At the r²SCAN level, Ta2MoN3 [P-62m] shows a theoretical band gap E_g of 0.00 eV.
According to HSE06, Cd3Cu8GdGe4AsTe4Se11 [Pm] has a theoretical band gap E_g of 0.80 eV.